compound	symmetry	case	method	surface formation energy [J/m2]
tetragonal Na3CrO4	I-42m, No. 121	(100) surface, 10.0 Å film	r2SCAN meta-GGA	0.7
ScHfCo2	P4/mmm	(110) surface, 8.8 Å film	PET-OMat-S (machine-learned potential)	1.6
cubic RhNiZn2	Fm-3m, No. 225	(110) surface, 6.2 Å film	vdW-DF3-opt2	1.9
Ba2ScO4	I4/mmm	(100) surface, 8.3 Å film	DFT (PBEsol)	0.8